Task: estimate the PBEsol result for gadolinium-doped wurtzite Al0.67Sc0.33N (12.5% of cation sites) (fully relaxed Al26Sc16Gd6N48 supercell, one special quasi-random structure).
Answer: longitudinal wave velocity along the c axis at constant electric displacement 7.29 km s⁻¹

Task: estimate the r²SCAN result for Pd (space group Fm-3m) (in shear on (111) along [11-2], other stresses relaxed) (remark: a lower, probably false magnetic state was set aside).
Answer: E_strain at shear strain γ = 17.5% 18.3 meV/atom, E_strain at shear strain γ = 18.4% 19.8 meV/atom, E_strain at shear strain γ = 19.2% 21.4 meV/atom, E_strain at shear strain γ = 21% 24.5 meV/atom and E_strain at shear strain γ = 24.5% 30.1 meV/atom

Task: estimate the RPBE//rev-vdW-DF2 result for *CH3NC(CH3)NCH → *CH3NC(CH3)NC + *H over Ir(111) (remark: not checked against measurements).
Answer: reaction energy at infinite separation of the adsorbed species -0.30 eV

Q: What does r²SCAN give for a Ga atom (bonded to 5 O at 1.89 to 2.01 Å) in amorphous InGaZnO4 of low density (5.53 g/cm³) (defect-free, quenched sample 6) (remark: such values missed their lab check; a learned potential made the glass)?
A: The ⁷¹Ga quadrupole coupling constant (C_Q) is -7.7 MHz and the asymmetry parameter of the nuclear quadrupole interaction is 0.88.

Q: What does r2SCAN ΔSCF on r2SCAN+rVV10 geometries give for an N atom (bonded to 3 Si, and to Hf of the surface) of intact adsorbed trisilylamine on monoclinic HfO2(-111) hydroxylated to 2.3 bridged and 2.3 terminal OH groups/nm² (at a coverage of 0.76/nm²) (remark: not checked against measurements)?
A: The N 1s CLS relative to N coordinated to 3 Si in an isolated SiH3(NSi2H6) molecule is -1.53 eV, the initial-state contribution to the N 1s core-level shift relative to N bonded to 3 Si in gas-phase SiH3(NSi2H6) is 0.00 eV and the final-state relaxation contribution to the N 1s chemical shift from nitrogen bonded to 3 silicon atoms in the free SiH3(NSi2H6) molecule is -1.53 eV.

Task: estimate the scalar-relativistic CCSD(T) result for an isolated pair of neutral Kr and Cs atoms (lowest electronic state found, relative to the separate atoms) (remark: not checked against measurements).
Answer: V(r = 2.6 Å) 1.893 eV, V(r = 2.8 Å) 0.997 eV, V(r = 3 Å) 0.521 eV, V(r = 3.25 Å) 0.232 eV, V(r = 3.5 Å) 0.108 eV and V(r = 3.75 Å) 0.053 eV

Task: estimate the transition-state theory on ωB97M-V//r2SCAN+rVV10 result for the reaction Ru(chd)(CO)2* + H2 → Ru(chd)(CO)(H2)* + CO (with the co-reactant's H-H bond parted) on amorphous Si3N4 with 4.3 NH2 and 4.3 NH per nm², carrying the product of Ru(chd)(CO)3 → Ru(chd)(CO)2* + CO (10 Pa gas pressure, 1.16 nm² cell) (remark: not checked against measurements; a lower path may exist; its edge-sharing tetrahedra may be unusually reactive; one patch of a glass that a learned potential made; the slab has a lower form; with estimated vibrations).
Answer: log k (base 10, k in s⁻¹) for the surface reaction from the adsorbed state at 250 °C -3.7

Task: estimate the HSE06 on r2SCAN+rVV10 geometries result for Sr-doped monoclinic HfO2 (P21/c) with Sr on 6.25% of cation sites and charge-compensating vacancies on 3.12% of O sites (in-plane cell vectors of the polar phase's (111) plane scaled by +2% biaxial strain, own orientation of lowest energy, one special quasi-random Hf30Sr2O62 cell) (remark: not checked against measurements).
Answer: calculated band gap (counting any defect levels) 5.06 eV

Task: estimate the r²SCAN result for near-interface oxygen vacancy in a-HfO2/a-Al2O3 (5.2 Å from interface 2 in a-HfO2, coordinated by 4 Hf) (remark: one site in one model; a metastable level in HSE06; a lower structure may be missing; the same calculation in HSE06 missed its lab check).
Answer: (+2/+1) charge transition level above the VBM of amorphous HfO2 3.10 eV

Task: estimate the r2SCAN+rVV10 result for the reaction SiH4(g) → SiH3* + H* (dissociative adsorption; SiH3 goes to the P atom and H to the In atom) at the two atoms of one dimer (bare In and bare P) on clean InP(001)-(2×4) in the mixed-dimer model (A = 2.77 nm² per surface cell).
Answer: TS distance between the Si and P atoms that become bonded 2.52 angstrom, TS distance between the H and In atoms that become bonded 1.93 angstrom, d(Si–H) at the TS (bond cleaved) 1.70 angstrom and lower bound on the imaginary frequency of the transition state 342 cm⁻¹

Q: What does rev-vdW-DF2 give for the Ru(CH3)F4 adsorbate on Ru(0001) (remark: some starts fell apart, so it may be short-lived)?
A: The q_ads (Bader) is -1.30 e, the work function change upon adsorption at one adsorbate per 1.02 nm² is 0.77 eV and the highest unscaled harmonic adsorbate frequency ω_max is 3021 cm⁻¹.

Task: estimate the transition-state theory on r2SCAN+rVV10 result for the reaction O-H* + BuCCH → O-(BuCCH·H)* (BuCCH = 1-hexyne) on amorphous SiO2 with 4.1 OH per nm² (1.45 nm² cell, gas at 10 Pa) (remark: this method missed its lab check on sticking probabilities; one patch of a glass that a learned potential made; the slab has a lower form).
Answer: lg(r_net / s⁻¹) per site, competing pathways excluded, T = 150 °C -7.3, lg(r_net / s⁻¹) per site, competing pathways excluded, T = 250 °C -6.2, lg(r_net / s⁻¹) per site, competing pathways excluded, T = 350 °C -5.4 and lg(r_net / s⁻¹) per site, competing pathways excluded, T = 450 °C -4.9

Task: estimate the PBEsol on rescaled r2SCAN geometries result for a free-standing 0.65 nm diameter [100] nanowire of Nb (space group Im-3m) (6 atoms per repeat) (remark: not checked against measurements).
Answer: E − E_bulk per atom at 0 K 1.675 eV/atom and surface excess energy based on nominal area at 0 K 2.43 J/m2

Task: estimate the PBE0-D3(BJ)//ωB97X-D3(BJ) result for the ligand redistribution RuCl2(CO)3(g) + Si2H6(g) → RuHCl(CO)3(g) + SiH3SiH2Cl(g) (remark: not checked against measurements).
Answer: activation enthalpy at 298 K relative to the separated reactants on the singlet surface -51.8 kJ/mol

Q: What does r2SCAN on HSE06 geometries give for Zn on Si's site next to interstitial C in diamond cubic Si (space group Fd-3m) (charge -1, spin 1/2, about C2v symmetry, nucleus: Si with 4 Si at 2.37 to 2.46 Å, 3.84 Å from the atom with the most spin, mean of 2 alike) (remark: a lower, rearranged state exists)?
A: The net spin within the atom's Voronoi cell is 0.003 electrons.

Task: estimate the B3LYP-D4/C-PCM result for the second intermediate in the aqueous cleavage of the Si-H bond of SiH2(SiH3)-H (a cluster model of silicon) by OH⁻ (3 further explicit waters, etchant at 1 mol/L, associative path; at this point: with the bond broken and a new group on the center).
Answer: interatomic distance r(Si-H) for the bond to the departing group 3.407 angstrom, length of the new Si-O bond 1.654 angstrom and angle between the newly formed bond and the leaving-group bond 38 °